Computed values

Task: estimate the HSE06 result for alpha-YSF (P4/nmm).
Answer: high-frequency dielectric constant ε∞ 5.10, refraction index 2.26, linear birefringence 0.280, sub-bandgap reflectance 0.149 and electronic polarizability volume 6.71 Å³ per formula unit